Computed values

orthorhombic Ge1 Li2 O3 in No. 36 | PBE | density 3.38 g/cm³ | energy above competing phases -40 meV/atom | cohesive energy 4.69 eV/atom; vs expt.: density = 3.53 g/cm³ (orthorhombic)
monoclinic Ba1 I3 Sr1 in No. 9 | r2SCAN+rVV10 | density 4.81 g/cm³ | cohesive energy 3.52 eV/atom